First-principles data

We ran HSE06@PBE on a sheet of CaSnF2I2 [P4mm] (1 layer) and found that its calculated band-gap energy is 3.16 eV.